According to r²SCAN, WMo2Si6 (C222) has a net magnetic moment μ of 0.00 Bohr magnetons per atom.